Calculated properties

(11-20)-oriented Mn$_2$CaSb$_2$ surface [P-3m1], 6.3 Å film by LDA (remark: not the ground state) => N(E) within ~0.2 eV of E$_F$ 0.722 states/eV per atom, spin polarization ratio near the Fermi energy -7.87 %, highest spin moment of any atom 3.110 μB
V2Co2Au [P4/mbm], neutral Co-on-Au antisite, 30-atom cell, from the pure elements by r2SCAN+rVV10 (remark: doubtful: it includes the strain energy of another functional's geometry) => ΔE$_f$ 0.1 eV
(010)-oriented Cd$_4$MgSe$_2$Te$_3$ surface [Cm], 6.7 Å film by HISS => ionisation energy 6.3 eV
(100)-oriented InPd$_2$Sb surface [P2$_1$/c], 7.9 Å film by r2SCAN+SOC => work function φ 4.3 eV
InTaO4 [C2/m] by r²SCAN (remark: doubtful: two programs disagree under PBEsol) => imaginary refractive index (193 nm) 1.276
ScClI$_2$ [C2/m], two-dimensional crystal, 2 layers by HISS => ionisation energy 7.3 eV
W$_7$Ti [P-4m2], Nb$_\text{Ti}$ center, 1 in 4 by PBEsol => N(E) within ~0.4 eV of E$_F$ 0.613 states/eV per atom
AlGaSe$_3$ [C2/m], two-dimensional crystal, 1 layer by vdW-DF-C09 => electron band mass 0.61 mₑ